{"formula": "YCoGe", "sg": "P4/nmm", "xc": "r²SCAN", "magnetization M [μB/atom]": 0.00}
{"formula": "monoclinic NiAl2O5", "sg": "C2/c, monoclinic", "xc": "r²SCAN+U", "magnetization M [μB/atom]": 0.00}
{"formula": "orthorhombic ZnRhYSi", "sg": "Cmcm, orthorhombic", "xc": "r²SCAN", "magnetization M [μB/atom]": 0.00}
{"formula": "cubic InRhCoZr", "sg": "F-43m, cubic", "xc": "r²SCAN", "magnetization M [μB/atom]": 0.00}
{"formula": "BaTh2O2N2", "sg": "R-3m", "xc": "r²SCAN", "magnetization M [μB/atom]": 0.00}
{"formula": "monoclinic SnO", "sg": "P2_1/c, monoclinic", "xc": "r²SCAN+rVV10", "magnetization M [μB/atom]": 0.00}
{"formula": "orthorhombic VTaTi2N6", "sg": "Cmcm, orthorhombic", "xc": "r²SCAN", "magnetization M [μB/atom]": 0.00}
{"formula": "orthorhombic RuBiLaO5", "sg": "Pbcn, orthorhombic", "xc": "r²SCAN+rVV10", "remark": "the magnetic order is undecided", "magnetization M [μB/atom]": 0.25}